DFT results

compound; symmetry; system; theory; remark; result
Zr3Ti6CN2; C2/m; -; AM05; -; density of states within about 0.4 eV of the Fermi level 0.719 states/eV per atom
SnCGeSi5; Pmm2; -; WC; -; density of states within about 0.4 eV of the Fermi level 0.105 states/eV per atom
tantalum niobium vanadium sulfide Ta2NbVS8; Pmm2; -; r2SCAN+rVV10; -; "density of states within about 0.4 eV of the Fermi level 0.300 states/eV per atom; spin polarisation near the Fermi level -33.19 %; largest spin moment on one atom 1.345 μB"
ruthenium zinc silicide Ru3ZnSi2; P4/mmm; -; r²SCAN; -; density of states within about 0.4 eV of the Fermi level 0.527 states/eV per atom
La-Ta-Nb-Ru compound La2TaNb3Ru6; I4mm; -; BEEF-vdW; -; density of states within about 0.4 eV of the Fermi level 0.719 states/eV per atom
Mg-Co-Al compound Mg2CoAl3; P63/mmc; -; HISS+SOC; -; density of states within about 0.4 eV of the Fermi level 0.341 states/eV per atom
cesium tantalum fluoride CsTaF3; Pm-3m; -; HSE; doubtful: a missing or small moment may come from starting with too little spin, or none; density of states within about 0.4 eV of the Fermi level 0.767 states/eV per atom
Lu-Zn-In compound Lu2ZnIn; P4/mmm; -; GGA-PBEsol; -; "density of states within about 0.4 eV of the Fermi level 0.611 states/eV per atom; highest zone-centre vibration of the computed cell 156.9 cm⁻¹"
yttrium hafnium zirconium nitride Y4HfZrN6; C2/m; -3.6% equibiaxial strain in (001); AM05; -; density of states within about 0.4 eV of the Fermi level 0.185 states/eV per atom
In2SbN; P-4m2; -; LDA; -; density of states within about 0.4 eV of the Fermi level 0.444 states/eV per atom
TaSn3S5TeSe2; Pm; -; r2SCAN+rVV10; -; "density of states within about 0.4 eV of the Fermi level 0.203 states/eV per atom; highest zone-centre vibration of the computed cell 333.2 cm⁻¹; energy of mixing from TaSn3S5Se3 and TaSn3S5Te3 in the Pm structure 6.664 meV/atom"
Ir-Cu-Mg-Zn compound Ir6Cu3Mg2Zn; Cmm2; -; vdW-DF-cx; -; density of states within about 0.4 eV of the Fermi level 0.734 states/eV per atom
Hf-Nb-Al compound Hf3NbAl2; C2/m; -; r2SCAN-L; -; density of states within about 0.4 eV of the Fermi level 0.798 states/eV per atom
La-Fe-Ru-Bi compound La6FeRuBi2; R3m; -; GGA-PBEsol; -; "density of states within about 0.4 eV of the Fermi level 0.803 states/eV per atom; highest zone-centre vibration of the computed cell 204.4 cm⁻¹"
W-Rh compound W3Rh5; Amm2; -; r²SCAN; -; "density of states within about 0.4 eV of the Fermi level 0.728 states/eV per atom; highest zone-centre vibration of the computed cell 246.0 cm⁻¹"
Sc-Ru-Au compound Sc3Ru2Au; P4/mmm; -; SCAN+rVV10; -; density of states within about 0.4 eV of the Fermi level 0.386 states/eV per atom
Y3As2Se; C2/m; -; r²SCAN; -; "density of states within about 0.4 eV of the Fermi level 0.278 states/eV per atom; highest zone-centre vibration of the computed cell 208.9 cm⁻¹"
calcium zinc vanadium oxide Ca3ZnV2O8; R-3m; -; GGA-PBEsol; -; "density of states within about 0.4 eV of the Fermi level 0.409 states/eV per atom; spin polarisation near the Fermi level 76.21 %; highest zone-centre vibration of the computed cell 699.8 cm⁻¹; largest spin moment on one atom 0.720 μB"
Zr4CN; Cmmm; -; r²SCAN; -; density of states within about 0.4 eV of the Fermi level 0.559 states/eV per atom
ZnCuO2; P4/mmm; -; r2SCAN+rVV10; -; "density of states within about 0.4 eV of the Fermi level 0.362 states/eV per atom; energy of mixing from ZnO and CuO in the Fm-3m structure 0.588 meV/atom"
Y4Ir2AgAuC2; I4/mmm; -; vdW-DF-cx; -; density of states within about 0.4 eV of the Fermi level 0.367 states/eV per atom
Sr-Co-Al compound SrCo3Al2; P6/mmm; -; HSE; -; "density of states within about 0.4 eV of the Fermi level 0.306 states/eV per atom; spin polarisation near the Fermi level 50.87 %; largest spin moment on one atom 1.866 μB"
barium telluride Ba3Te; C2/m; -; GGA-PBEsol; -; "density of states within about 0.4 eV of the Fermi level 1.329 states/eV per atom; highest zone-centre vibration of the computed cell 110.3 cm⁻¹"
Hf-Ti-In compound HfTi5In2; Cmmm; -; HSE; doubtful: the average over energy may be far from the value at the Fermi level itself, and can even change the other way; density of states within about 0.4 eV of the Fermi level 0.650 states/eV per atom
L10 MnNi; P4/mmm; -; GGA-PBEsol; doubtful: it relaxed to a cell whose proportions differ from the given one's by over 8%; "density of states within about 0.4 eV of the Fermi level 1.074 states/eV per atom; highest zone-centre vibration of the computed cell 272.1 cm⁻¹; largest spin moment on one atom 2.708 μB"
Hf2TaWSi2; P-4m2; -; r²SCAN; -; "density of states within about 0.4 eV of the Fermi level 0.372 states/eV per atom; highest zone-centre vibration of the computed cell 375.3 cm⁻¹"
Ba6Sn2PbGe3; C2; -; GGA-PBEsol; -; "density of states within about 0.4 eV of the Fermi level 0.498 states/eV per atom; shear modulus (Hill average) 17.07 GPa; Young's modulus (Hill average) 43.42 GPa; highest zone-centre vibration of the computed cell 162.3 cm⁻¹; energy of mixing from Ba2SnGe and Ba2PbGe in the Amm2 structure 0.238 meV/atom; Poisson's ratio (Hill average) 0.272"
Ag-Au-Zn compound Ag3Au3Zn4; C2/m; -; LDA; -; density of states within about 0.4 eV of the Fermi level 0.255 states/eV per atom
SnGe7C4; P3m1; uniaxial [11-20] strain of +1%; r²SCAN; -; "density of states within about 0.4 eV of the Fermi level 0.137 states/eV per atom; energy relative to the unstrained cell 0.814 meV/atom; uniaxial stress, positive in tension 1.724 GPa"
Hf4PbGeAs6; I-42m; -; vdW-DF3-opt1; -; "density of states within about 0.4 eV of the Fermi level 0.394 states/eV per atom; energy of mixing from Hf2GeAs3 and Hf2PbAs3 in the P-4m2 structure 20.16 meV/atom"
Hf-Fe-Co-Pt compound Hf3FeCo2Pt6; C2/m; -; GGA-PBEsol; doubtful: it relaxed to a cell whose proportions differ from the given one's by over 8%; "density of states within about 0.4 eV of the Fermi level 0.606 states/eV per atom; spin polarisation near the Fermi level -67.63 %; shear modulus (Hill average) 122.2 GPa; Young's modulus (Hill average) 312.6 GPa; highest zone-centre vibration of the computed cell 219.7 cm⁻¹; largest spin moment on one atom 2.191 μB"
Au4Al2Sn3BiSb2; I-42m; in the Au4In2Sn3BiSb2 lattice; LDA; -; density of states within about 0.4 eV of the Fermi level 0.407 states/eV per atom